Calculated properties

## HfHSeI in R3m
HSE results
calculated bandgap: 2.5 eV

## SrMg₂Sb₂ in P3̄m1
GW (G0W0@r²SCAN) results
calculated bandgap: 1.9 eV

## BaAg₂F₈ in I422
HSE results
calculated bandgap: 3.8 eV

## Ta₄Ni₅Sn₅ in I4̄
r²SCAN results
calculated bandgap: 0.6 eV

## Ni₄PtAl in C2/m
r²SCAN results
calculated bandgap: 0.0 eV

## Ca₃ZnMnO₆ in R3̄c
r²SCAN+U results
calculated bandgap: 3.0 eV

## BiCuO₂ in P2₁/m
HSE results
calculated bandgap: 1.8 eV

## Cu₄Se₅S in Pmmn
HSE results
calculated bandgap: 0.0 eV

## Ni₂SeS in I4̄2d
HSE results
calculated bandgap: 0.0 eV

## Cu₃CrS₄ in I4̄2m
HSE results
calculated bandgap: 0.0 eV

## Co(IO₃)₂·4H₂O in P2₁/c
r²SCAN+rVV10 results
calculated bandgap: 1.9 eV

## perovskite sodium magnesium hydride
HSE results
calculated bandgap: 4.5 eV

## SrEu(CN₂)I₂ in Cm
HSE results
calculated bandgap: 3.2 eV

## Cs3Ce2AcSe6 in C2/m
r²SCAN+rVV10 results
calculated bandgap: 1.0 eV

## Na₂MnScSe₄ in P2/m
HSE results
calculated bandgap: 0.0 eV

## Rb3I2Cl in P-3m1
HSE results
calculated bandgap: 4.9 eV